r²SCAN predicts that a Ga vacancy with added 3 H near the interface of Al2SiO5 on GaN(0001) (3.5 Å deep in GaN, interface 1, Ga-face (0001) GaN/Al2SiO5) (remark: one site in one model; shallow levels aren't counted; includes a wider rearrangement of the stack; its depth differs with its charge) has an energetically favoured charge state with EF at the top of the GaN valence band of 6 e and an equilibrium charge state with EF at the conduction band edge of GaN of 0.00 e.